{"compound": "α-cristobalite SiO2(101) surface with 4.9 single silanol groups per nm²", "system": "band of the bend of OH bonded to Hf and Si (one mode per cell) at the reacting site after the step O-HfI3* + H → O-HfI2* + HI (earlier: HfI4 binds at O-H and loses I as HI), simulation cell of 1.6 nm²", "method": "r²SCAN+rVV10", "remark": "such values missed their lab check in r2SCAN+rVV10; the product may have lower forms", "harmonic wavenumber [cm-1]": 1125, "harmonic wavenumber with D in place of H [cm-1]": 854}
{"compound": "clean (100) surface of TiN", "system": "reaction CCTBA → CO* + C11H10Co2O5* (dissociative adsorption), surface supercell of 1.16 nm²", "method": "rev-vdW-DF2//r²SCAN+rVV10", "remark": "not checked against measurements", "reaction energy (from the separated reactants to the product) [eV]": -2.07, "reaction energy (from the separated reactants to the product, at the best site found) [eV]": -2.44}
{"compound": "pristine (111) facet of Ni", "system": "ordered monolayer of the carboxylic acid C3H6O2 (R-COOH → RCOO* + ½ H2, R = ethyl), 4.81 molecules/nm², 1 per cell", "method": "r²SCAN+rVV10 on rev-vdW-DF2 geometries", "remark": "not checked against measurements", "reaction energy per molecule (from the uncoated surface and the gas, negative if favourable) [eV]": -1.31, "work function of the uncoated surface [eV]": 5.02}
{"compound": "ZrCp(NMe2)3 adsorbed on Ge(100)-(2×1), with one H on each dimer atom", "system": "coverage 0.78 per nm², intact", "method": "RPBE-D3//r²SCAN+rVV10", "remark": "not checked against measurements; at best metastable, as a reacted form is lower in r2SCAN+rVV10", "adsorption energy (negative if bound) [eV]": -0.64}
{"compound": "a shorted capacitor of wurtzite Al0.86B0.14N (0001) between WSi2(110) electrodes", "system": "8 cation planes thick, ordered alloy with zigzag chains of the rarer cation, tetragonal WSi2 strained to fit the film, single domain", "method": "r²SCAN+rVV10", "remark": "not checked against measurements; an interface reacted", "out-of-plane polarization in the film's middle as a share of the bulk's [%]": 99}
{"compound": "cobalt metal (Co)", "space_group": "#225", "system": "tensile axis ∥ [110], all other σij = 0", "method": "DFT-PBEsol", "remark": "past the first instability in PBEsol", "transverse strain (perpendicular to the load and to [001], at 6.2% tensile strain) [%]": 0.8, "transverse strain (perpendicular to the load and to [001], at 7.5% tensile strain) [%]": 1.1, "transverse strain (perpendicular to the load and to [001], at 8.6% tensile strain) [%]": 1.5, "transverse strain (perpendicular to the load and to [001], at 10% tensile strain) [%]": 2.0, "transverse strain (perpendicular to the load and to [001], at 12.5% tensile strain) [%]": 3.5}
{"compound": "amorphous 1:4:1 indium-gallium-zinc oxide", "system": "Zn atom (neighbours O at 1.90, 1.96, 1.98 and 2.10 Å; nearest metal Ga at 2.89 Å; 2.66 Å from the defect) at an O vacancy (charge +2; the missing O was bonded to 2 Ga and 1 Zn; nearest metals Ga at 1.6 Å, Ga at 2.4 Å, Zn at 2.7 Å, Ga at 3.0 Å and Ga at 3.5 Å)", "method": "HSE06 ΔSCF on r²SCAN geometries", "remark": "not checked against measurements; a learned potential made the glass; includes a lasting rearrangement of the glass; without the cell's charged background, about 0.2 eV higher per unit of positive charge", "core-level Zn 2p binding-energy shift (relative to its element's mean in the defect-free film) [eV]": 0.76}
{"compound": "dissociation of adsorbed SiBr2 to adsorbed SiBr and Br on Sc/Si-terminated ScSi(010) (unit cell with c < a < b)", "method": "harmonic transition-state theory on r²SCAN+rVV10//rev-vdW-DF2", "remark": "the same calculation in rev-vdW-DF2 missed its lab check on barriers; an adsorbate has partly split; no saddle was found on the path", "log10 of the backward rate constant in s⁻¹ (300 °C, per site at unit coverages)": 0.3}